crystal & case & method & remark & C 1s BE (vs. E$_{vac}$ of the adsorbate-free surface, one-point calibration to experiment) [eV] \\
\hline
(101) facet of SiO$_2$ in the α-cristobalite phase capped with 4.9 OCH$_3$ per nm² & C atom (in CH3; bonded to 3 H, and to C of the surface) of reacted AlMe3 (split into C2H6Al (on O) and C2H6 (with CH3 from the slab, with no bond to the surface)), surface concentration Γ = 0.61 nm⁻² & r²SCAN ΔSCF on r²SCAN+rVV10 geometries & its lab check passed, but had no case like this; other products may be lower & 289.15 \\